When RhNiY$_{2}$ [Pmma] (1/1 SL) is calculated with rev-vdW-DF2 (remark: doubtful: it includes the strain energy of another functional's geometry), the formation energy is -0.57 eV per atom. We ran PET-MAD-S 1.6 (machine-learned potential) on Mg$_{2}$SrAs$_{2}$ [I4/mmm] and found that its formation energy is -1.04 eV per atom.